Calculations on AlW<sub>8</sub>C<sub>3</sub> (space group No. 89) with PBEsol yield a B<sub>0</sub> of 316 GPa.
Calculations on GaInSe<sub>3</sub> (space group No. 9) with PET-OMat-S (machine-learned potential) yield an enthalpy of formation of -0.56 eV atom⁻¹.
With r2SCAN+rVV10+SOC, we obtain for AuPdCa (space group No. 74) a DOS near E<sub>F</sub> (about ±0.2 eV) of 0.293 states/eV per atom.
Calculations on CrW<sub>4</sub> (space group No. 87) with r²SCAN yield a softest optical mode frequency at q = 0 (negative if unstable) of 142.3 1/cm.
With vdW-DF-C09, we obtain for AuLa<sub>2</sub>LiO<sub>2</sub>Se<sub>2</sub> (space group No. 115) (ε<sub>biax</sub> = +2.4% in the (001) plane, all other strains zero) an E<sub>strain</sub> of 13.02 meV atom⁻¹ and a direction-averaged in-plane stress σ<sub>ip</sub> (positive for tension) of 4.280 GPa.
Calculations on Ca2Ge4AsP3 (space group Pm) with r2SCAN+rVV10 yield an enthalpy of formation of -0.49 eV atom⁻¹.
Calculations on zinc-blende cadmium selenide ([110] axis strained uniaxially by +1.5%) with SevenNet-l3i5 (machine-learned potential) (remark: without LO-TO splitting) yield a maximum zone-center phonon frequency (no LO-TO splitting) of 161 1/cm. In experiments on unstrained CdSe (zincblende, F-43m), the zone-centre TO phonon is 169 cm⁻¹ (300 K).
With PBEsol, we obtain for Cu<sub>3</sub>Mg<sub>2</sub>P (space group No. 166) an elastic stiffness constant C<sub>33</sub> of 198.3 GPa, an elastic stiffness constant C<sub>44</sub> of 50.64 GPa, a Poisson's ratio (Voigt–Reuss–Hill average) of 0.265, a polycrystalline longitudinal sound velocity of 5.806 km s⁻¹, a transverse sound velocity v<sub>t</sub> of the polycrystalline aggregate of 3.284 km s⁻¹ and a Debye temperature derived from elastic moduli of 453.6 K.
Calculations on GaB<sub>4</sub>As<sub>3</sub>PSb (space group No. 1) ([100] axis strained uniaxially by -2.4%) with SG4 yield an average volume per atom of 15.2 A^3/atom.
With HSE06, we obtain for CdZnAs<sub>2</sub>O<sub>7</sub> (space group No. 9) a frequency of the highest optical mode at Γ in the computed cell of 974.1 1/cm.
Calculations on germanium ditelluride (GeTe<sub>2</sub>) (space group No. 92) with HSE06 yield a calculated energy band gap of 1.03 eV. Measurements on GeTe2 (phase not stated) find an optical gap of 0.82 eV (film, annealed at 100 °C, partly crystallised, Tauc plot).
Calculations on Pt<sub>3</sub>BaP (space group No. 99) (with the lattice vectors of SrPt<sub>3</sub>P) with r²SCAN yield a DOS near E<sub>F</sub> (about ±0.2 eV) of 0.559 states/eV per atom, a free-carrier plasma energy averaged over all directions of 4.190 eV, a free-carrier plasma energy in the ab plane of 3.664 eV, a bare c-axis plasma frequency ω<sub>p</sub>,c of 5.081 eV, a (ρλ)_avg over directions of 15.07 10⁻¹⁶ Ω m² and a basal-plane ρλ of 17.44 10⁻¹⁶ Ω m².